When a NdSe(100)/V₂O₅(001) stack is calculated with r2SCAN+rVV10 (remark: this method failed a lab check: work of separation), the work of separation per unit area is 2.70 J/m².

We ran r2SCAN+rVV10 on a cubic La(111)/RuGa₂(010) stack (remark: this method failed a lab check: work of separation) and found that its work of separation per unit area is 3.05 J/m².

We ran r2SCAN+rVV10 on a SrSi₆N₈(100)/TiO₂(100) [P4₂/mnm] stack and found that its work of separation per unit area is 2.98 J/m², its smallest cross-interface atomic separation is 1.62 Å and its interface dipole potential step ΔV is -0.11 eV.

When Fm-3m HfB12(110) on Pm-3m BaZrO3(110) is calculated with r2SCAN+rVV10 (remark: this method failed a lab check: work of separation), the work of separation per unit area is 2.63 J/m².